DFT results

Crystal & Symmetry & System & Functional & Remark & Mean distance from the Au site to its 2 nearest neighbours [Å] \\
\hline
AuInO & Cmme & external pressure of 6 GPa & PBEsol & doubtful & 2.012 \\
InAuO2 & R-3m & using the AgInO2 cell parameters & PBEsol & doubtful & 2.053 \\
AuAlO2 & R-3m & - & LDA & doubtful & 2.082 \\